{"compound": "Ru2CoPtNi2", "space_group": "P4mm, tetragonal", "method": "DFT-PBEsol", "lowest Γ-point phonon frequency excluding acoustic modes (imaginary reported as negative) [cm-1]": 90.05}
{"compound": "BiIrF6", "space_group": "R-3, rhombohedral", "method": "DFT-PBEsol", "formation energy per atom [eV/atom]": -1.8}
{"compound": "AgCu2S2O10", "space_group": "C2/m, monoclinic", "system": "under 5 GPa pressure", "method": "DFT-r2SCAN", "remark": "doubtful: a label or description may not fit the structure that was computed", "distance from silver to the furthest atom in its first coordination sphere [Å]": 2.185}
{"compound": "LiLa2AgO2S2", "space_group": "P-4m2, tetragonal", "method": "SevenNet-l3i5 (machine-learned potential)", "bulk modulus B_0 [GPa]": 71}
{"compound": "YbFe2Ge2", "space_group": "I4/mmm, tetragonal", "system": "ferromagnetic (001) sheets with alternating magnetization", "method": "DFT-r2SCAN", "magnetic moment per atom [μ_B/atom]": 0.0}
{"compound": "Ga2B2As3Sb", "space_group": "P3m1", "system": "+2% biaxial strain in the (10-10) plane, other dimensions held", "method": "PBEsol+D3(BJ)", "electronic DOS in a window of about ±0.2 eV centered on the Fermi energy [states/eV per atom]": 0.198}
{"compound": "HfZr3Ni2Ge2Si2", "space_group": "Cm, monoclinic", "system": "under 10 GPa pressure", "method": "DFT-r2SCAN", "V/N [Å3/atom]": 15}
{"compound": "Y2Pd5Si2", "space_group": "P4/mmm, tetragonal", "method": "rev-vdW-DF2", "electronic DOS in a window of about ±0.2 eV centered on the Fermi energy [states/eV per atom]": 0.334}
{"compound": "In4PAsSb2", "space_group": "Ama2, orthorhombic", "method": "DFT-r2SCAN", "density [g/cc]": 5.410, "mean nearest-neighbour distance [Å]": 2.657, "lattice constant a [Å]": 8.885, "unit-cell parameter b [Å]": 8.903, "unit-cell parameter c [Å]": 12.55}
{"compound": "CrPd5Te", "space_group": "P4/mmm, tetragonal", "method": "DFT-r2SCAN", "electronic DOS in a window of about ±0.4 eV centered on the Fermi energy [states/eV per atom]": 0.704, "largest atomic spin magnetic moment [μ_B]": 3.711}
{"compound": "CaZn2O3", "space_group": "P3m1", "method": "rigid-ion Morse (force field)", "remark": "without LO-TO splitting", "highest phonon wavenumber at q = 0 (without LO–TO splitting) [cm-1]": 693}
{"compound": "Cu2CdSiSe2Te2", "space_group": "Fmm2, orthorhombic", "method": "DFT-PBEsol", "bulk modulus B_0 [GPa]": 61}
{"compound": "MgNa2SiSe4", "space_group": "I-42m, tetragonal", "system": "in the MgAg2SiSe4 lattice", "method": "DFT-PBEsol", "C11 [GPa]": 59.56, "C12 [GPa]": 51.23, "C13 [GPa]": 52.11, "C33 [GPa]": 59.68}
{"compound": "Sr4N2BrI", "space_group": "R-3m, rhombohedral", "method": "MACE-MPA-0 (machine-learned potential)", "formation energy per atom [eV/atom]": -1.3}
{"compound": "Mn3Fe3Co2Pt2", "space_group": "P4mm, tetragonal", "method": "DFT-r2SCAN", "magnetic moment per atom [μ_B/atom]": 2.4}
{"compound": "NiAg6", "space_group": "I4/mmm, tetragonal", "method": "r²SCAN+rVV10", "remark": "doubtful: it includes the strain energy of another functional's geometry", "formation energy per atom [eV/atom]": 0.1}
{"compound": "YRh2Al2", "space_group": "I4/mmm, tetragonal", "system": "in the YCo2Al2 lattice", "method": "DFT-HSE06", "C33 [GPa]": 282.4, "C44 [GPa]": 40.86, "ν_H": 0.435, "polycrystalline longitudinal sound velocity [km/s]": 5.812, "v_t (polycrystal) [km/s]": 1.969, "θ_D from the mean sound velocity [K]": 266.3}
{"compound": "MgZn3STe3", "space_group": "Amm2", "system": "+1% uniaxial strain along [100]", "method": "DFT-r2SCAN", "V/N [Å3/atom]": 27}
{"compound": "Ti2CoCu", "space_group": "I4/mmm", "method": "DFT-PBEsol", "electronic DOS in a window of about ±0.2 eV centered on the Fermi energy [states/eV per atom]": 1.072, "spin polarisation near the Fermi level [%]": 1.24, "G_Hill [GPa]": 49.57, "Hill Young's modulus E_H [GPa]": 134.2, "C11 [GPa]": 203.7, "C12 [GPa]": 116.7}
{"compound": "bcc antimony", "system": "under 4 GPa pressure", "method": "LDA (VWN)", "electronic DOS in a window of about ±0.2 eV centered on the Fermi energy [states/eV per atom]": 0.599, "avg. Fermi velocity v_F [10⁵ m/s]": 14.58}
{"compound": "La12In3Al", "space_group": "P4/mmm", "method": "SG4", "electronic DOS in a window of about ±0.4 eV centered on the Fermi energy [states/eV per atom]": 1.261}
{"compound": "MgZn6S6Se", "space_group": "R3m, rhombohedral", "system": "under 0.5 GPa pressure", "method": "SG4", "calculated bandgap energy [eV]": 1.5}
{"compound": "InGa4Al2Sb7", "space_group": "R3m, rhombohedral", "system": "-3% equibiaxial strain in (0001)", "method": "DFT-r2SCAN", "strain along the (0001) plane normal [%]": 1.521}
{"compound": "SrCuBi", "space_group": "P-6m2, hexagonal", "method": "DFT-r2SCAN", "V/N [Å3/atom]": 28}
{"compound": "SrZnSi2O6", "space_group": "R-3", "method": "DFT-PBEsol", "V/N [Å3/atom]": 12}
{"compound": "V10MnCuSi4", "space_group": "I-42m, tetragonal", "system": "under 20 GPa pressure", "method": "DFT-r2SCAN", "relative volume change [%]": -7.791}
{"compound": "In2Al4As5Sb", "space_group": "P3m1", "method": "PET-OMAD-S (machine-learned potential)", "bulk modulus B_0 [GPa]": 59}
{"compound": "MgMn2Al5", "space_group": "I4/mmm, tetragonal", "method": "DFT (LDA)", "electronic DOS in a window of about ±0.4 eV centered on the Fermi energy [states/eV per atom]": 0.596, "largest atomic spin magnetic moment [μ_B]": 1.932}
{"compound": "CuCoRhF6", "space_group": "P312, trigonal", "system": "ferromagnetic alignment", "method": "LDA+U", "largest atomic spin magnetic moment [μ_B]": 2.600}
{"compound": "ZrTa6C7", "space_group": "C2/m, monoclinic", "system": "+2% equibiaxial strain in (001)", "method": "DFT-r2SCAN", "electronic DOS in a window of about ±0.4 eV centered on the Fermi energy [states/eV per atom]": 0.293, "strain energy E_s [meV/atom]": 17.87, "⟨σ_∥⟩ (tension positive) [GPa]": 12.23}
{"compound": "YScInN3", "space_group": "Imm2, orthorhombic", "system": "uniaxial [001] strain of +0.75%", "method": "DFT-PBEsol", "V/N [Å3/atom]": 13}
{"compound": "InMnRh2", "space_group": "P4/mmm, tetragonal", "method": "MVS", "electronic DOS in a window of about ±0.2 eV centered on the Fermi energy [states/eV per atom]": 0.388, "avg. Fermi velocity v_F [10⁵ m/s]": 4.830, "spin polarisation near the Fermi level [%]": 21.52, "largest atomic spin magnetic moment [μ_B]": 4.125}